First-principles data

According to vdW-DF-C09, Ag1 Sc1 Se4 Zn2 (No. 6) (remark: doubtful) has a mh* (harmonic average over directions) of 0.596 m_0.